Compound  Symmetry  System  Method  Remark  Result  measured
ordered Mg₀.₆Zn₀.₄Se₀.₄Te₀.₆  R3m, no. 160  +3% biaxial strain parallel to (10-10), zero out-of-plane strain  PBEsol  doubtful  mean electronic dielectric constant ε_∞ 6.689; mean long-wavelength refractive index 2.586  -
BePbGe₂P₄  I-4, no. 82  constrained to the BeCdGe₂P₄ lattice  r²SCAN  without LO-TO splitting  top zone-centre optical mode 536 cm⁻¹  -
Nb₃VO₁₀  Pm, no. 6  -  HSE06+D3(BJ)  doubtful: the cell and its end members may not have kept one structure  enthalpy of mixing ΔH_mix from the Pmmn end members V₂O₅ and Nb₂O₅ 16.66 meV/atom  -
B₅N₄As  I-4, no. 82  -  PET-MAD-S 1.6+D3(BJ) (machine-learned potential)  -  bulk modulus B 279 GPa  -
MgRh₂Al  P4/mmm, no. 123  -  r²SCAN  -  density ρ 7.672 g/cc; average nearest-neighbor distance 2.597 Å; a-axis length 3.009 Å; lattice constant c 6.144 Å; mean distance between the rhodium site and the 13 closest atoms 2.763 Å  -
Pb4Hg2Se2TeS3  C2  -  SevenNet-0 (machine-learned potential)  doubtful: it relaxed to a cell whose proportions differ from the given one's by over 8%  volume per atom 30.1 Å^3/atom  -
Zr₂P₂S  I4/mmm, no. 139  -  HSE06  -  theoretical bandgap 0.00 eV  -
AgTi₄  I4/mmm, no. 139  +1.5% shear deformation between [100] and [001]  PBEsol  -  wavenumber of the lowest-lying optical phonon at the Brillouin zone centre (negative if imaginary) 96.87 cm⁻¹  -
Sc₃NiCu₂  Cmmm, no. 65  -  r²SCAN  -  volume per atom 16.5 Å^3/atom  -
sphalerite-type CdTe  -  -  DD-RSH-CAM  -  theoretical bandgap 1.73 eV  band gap = 1.45 eV (298 K)
Cd₂Hg₄STe₅  P3m1, no. 156  -  PET-OMAD-S (machine-learned potential)  -  wavenumber of the lowest-lying optical phonon at the Brillouin zone centre (negative if imaginary) 12.17 cm⁻¹  -
Ta₂AuZn  P4/mmm, no. 123  -  PET-OMat-S (machine-learned potential)  -  elastic stiffness constant C44 107.4 GPa; Poisson's ratio (Voigt–Reuss–Hill average) 0.322; longitudinal sound speed in the polycrystalline material 4.096 km s⁻¹; speed of sound (shear waves, polycrystal) 2.101 km s⁻¹; θ_D^el 273.4 K  -
Ba₂CaS₃  Immm, no. 71  -  PET-OMAD-S (machine-learned potential)  -  Hill shear modulus 26.93 GPa; aggregate Young's modulus Y (VRH) 67.62 GPa; Poisson's ratio (Voigt–Reuss–Hill average) 0.255; longitudinal sound speed in the polycrystalline material 4.551 km s⁻¹; speed of sound (shear waves, polycrystal) 2.609 km s⁻¹; θ_D^el 281.7 K  -
ordered Ge₀.₅Si₂.₅C  Amm2, no. 38  -  HSE06  -  theoretical bandgap 0.00 eV  -
ordered Rb₀.₅K₀.₅TlIn₂Te₂  C2/m, no. 12  -  PBEsol  -  density of states within about 0.4 eV of the Fermi energy 0.257 states/eV per atom  -
Na₂MgSiTe₄  I-4, no. 82  -  r²SCAN  doubtful: it relaxed to a cell whose proportions differ from the given one's by over 8%; without LO-TO splitting  top zone-centre optical mode 357 cm⁻¹  -